With RPBE, we obtain for P on the Sc site at the coincidence interface between Al₃Sc(111) and N-terminated TiN(111) (one solute atom per 0.87 nm², matched at 1:4 surface cells, rotated by 0°, TiN strained by -3.4% and -3.4%) (remark: not checked against measurements; an idealized interface, with no sites tried inside the TiN) an E_seg,min (from a substitutional site in bulk Al₃Sc, negative if bound) of -0.65 eV.